Calculated properties

bare (101̄0) face of beta-Si₃N₄, surface Si atom (bonded to 3 N, and to F of the adsorbate; 0.4 Å above the adsorbate-free surface's top heavy atom; one of 2 alike) beside reacted WF6 (split into F4W (on N) and 2 × F (on Si)), coverage 0.76 × 10¹⁴ cm⁻² | r2SCAN+rVV10 (remark: other products may be lower) | minimum bond distance r_min(Si–N): 1.67 angstrom | largest bonded Si–N distance: 1.75 angstrom | silicon–fluorine bond distance to the adsorbate: 1.58 angstrom